Pt dopant on the interfacial Ti site of the TiN(001)/InP(001) contact, impurity sheet density 1.43×10¹⁴ cm⁻² by HSE06 (remark: the contact is strongly strained; an idealized interface; the same calculation in r2SCAN failed its lab check on Si and Ge) => energy relative to the main interface site (in place of Ti, in the interface) 0.00 eV, energy relative to the main interface site (in place of Ti, in the interior of TiN) 4.49 eV
bilayer Nb2AgTe4 by r2SCAN+rVV10 => normal stiffness 66.1 GPa/nm, shear stiffness 9.7 GPa/nm, gap between the layers' outermost nuclei 3.339 Å
P42/nmc ZrO2(001) on I-42m Cu2ZnGeS4(001) by r2SCAN+rVV10 => work of separation 0.91 J/m², shortest distance across 2.07 Å, interface dipole -0.23 eV
amorphous SiO2/largely crystalline HfO2 stack with an Al–Dy oxide layer, 50% Al and 50% Dy by r2SCAN with HSE06's opening (remark: a learned potential made the glass; 4f levels left out) => theoretical slab gap 4.990 eV